First-principles data

[ωB97M-V//r²SCAN+rVV10] α-cristobalite SiO2(101) with 4.9 single silanols per nm², reaction O-Sn(NMe2)3* + OH → O-Sn(NMe2)2(OH)* + NMe2 (ligand's substitution by a radical; following O-H* + Sn(NMe2)4 → O-Sn(NMe2)3* + HNMe2; the grafted Sn is bonded to one O of the surface), 1.63 nm² cell (remark: not checked against measurements): E(separated products) − E(separated reactants) = -1.20 eV, reaction energy ΔE, separated reactants → separated products, at the most favorable site found = -1.32 eV, energy of the adsorbed products relative to the separated reactants, before desorption = -1.83 eV, product desorption energy = 0.63 eV
[RPBE//rev-vdW-DF2] reaction Rh(hfac)(CO)2* + O* → Rh(hfac)(CO)* + CO2* on Rh(211), hfac: hexafluoroacetylacetonate (remark: this method puts whole depositions too far uphill): reaction energy relative to isolated adsorbed species, without coadsorbate interactions = 0.43 eV
[r²SCAN+rVV10] clean (110) facet of Mo, reaction [CH2O]* + Mo(cht)(CO)3 → [CH2O]Mo(cht)(CO)2* + CO (Mo(cht)(CO)3 = tricarbonyl(cycloheptatriene)molybdenum) at a full inhibitor layer of trimethoxy(propyl)silane (bound by Si(nPr)(OMe)3 → SiC5H13O2* + CH2O* + ½ H2; 2.0 per nm²), surface cell area 1.54 nm² (remark: not checked against measurements; a spectator ligand has slipped on or left its metal): reaction energy from the separated reactants to the adsorbed products = 1.18 eV, E(separated products) − E(separated reactants) = 2.45 eV
[rev-vdW-DF2] step in which adsorbed CH3NC(CH3)NCH2 and adsorbed O react to give adsorbed CH3NC(CH3)NCH and adsorbed OH on Ru(10-15) (remark: not checked against measurements): reaction energy relative to isolated adsorbed species, without coadsorbate interactions = 0.34 eV
[rev-vdW-DF2//r²SCAN+rVV10] clean (111) facet of Cu, reaction RuO4 → RuO3* + O* at a full inhibitor layer of trichloro(propyl)silane (bound by Si(nPr)Cl3 → SiC3H7Cl2* + Cl*; 2.0 per nm²), surface cell area 1.48 nm² (remark: not checked against measurements; the inhibitors move aside, over an unknown barrier): reaction energy from the separated reactants to the adsorbed products = -2.99 eV
[rev-vdW-DF2//r²SCAN+rVV10] clean (110) facet of W, reaction [O]* + Mo(CO)6 → [O]Mo(CO)5* + CO at a full inhibitor layer of CF3COOH (bound by CF3COOH → C2OF3* + O* + ½ H2; 3.4 per nm²), surface cell area 1.48 nm² (remark: not checked against measurements): reaction energy from the separated reactants to the adsorbed products = 0.56 eV, E(separated products) − E(separated reactants) = 1.26 eV
[rev-vdW-DF2] the reaction AlH(CH3)2I* → AlH(CH3)I* + CH3* on Al-terminated Al3Ta(110) (remark: this method puts whole depositions too far uphill): reaction energy relative to isolated adsorbed species, without coadsorbate interactions = -0.39 eV
[r²SCAN+rVV10] Si(001) surface with a 2×1 surface unit cell and H termination, reaction H* + H* → H2(g) (recombinative desorption) at the two atoms of one dimer (Si-H and Si-H), 2.36 nm² supercell (remark: not checked against measurements): E_rxn to fully separated products = 2.23 eV, pre-desorption reaction energy (to adsorbed products) = 2.18 eV, product desorption energy = 0.04 eV
[rev-vdW-DF2//r²SCAN+rVV10] a-HfO2 with an OH site density of 6.7 sites/nm², reaction O-H* + Ru(EtCp)2 → O-Ru(EtCp)* + EtCpH (Ru(EtCp)2 = bis(ethylcyclopentadienyl)ruthenium) at a full inhibitor layer of acetic acid (bound by AcOH + OH* → C2H3O2* + H2O; 6.7 per nm²), less one molecule per cell,, surface cell area 1.19 nm² (remark: not checked against measurements; a surface atom is drawn up, over an unknown barrier; one patch of a glass that a learned potential made; other bonds change too): reaction energy from the separated reactants to the adsorbed products = 1.37 eV, E(separated products) − E(separated reactants) = 2.49 eV
[RPBE//r²SCAN+rVV10] bare β-Si3N4(0001), etch step *NH2 + *NH → *N + NH3(g) (NH3 forming from NH2 and a neighbouring NH; once the site has reacted with 3 HCl), 1.50 nm² cell (remark: not checked against measurements; the initial surface may have a lower form; the surface is metastable, as it has a lower form): ΔE to the separated products = 0.82 eV, energy change of the surface reaction up to the adsorbed products, without desorption = -0.25 eV
[RPBE//r²SCAN+rVV10] (010) surface of fluorinated β-Ga2O3, 11.6 F atoms/nm², ligand transfer F* + Al(CH3)3 → CH3* + AlF(CH3)2, which hands CH3 to a top Ga atom (originally bonded to 3 F and 2 O), 1.37 nm² supercell (remark: not checked against measurements; the surface is metastable, as it has a lower form): energy of reaction between the separated reactants and the separated products = -1.49 eV, ΔE from separated reactants to adsorbed products, prior to desorption = -1.48 eV, E_des of the gaseous product = 0.00 eV
[optB88-vdW//r²SCAN+rVV10] a-Al2O3 with an OH site density of 7.2 sites/nm², reaction OH* + BuCCH → C6H9* + H2O (BuCCH = 1-hexyne), surface cell area 1.11 nm² (remark: not checked against measurements; one patch of a glass that a learned potential made; the slab has a lower form): reaction energy from the separated reactants to the adsorbed products = 0.21 eV, E(separated products) − E(separated reactants) = 1.28 eV, annealed-surface reaction energy, separated reactants to separated products = 1.03 eV, by-product desorption energy = 1.07 eV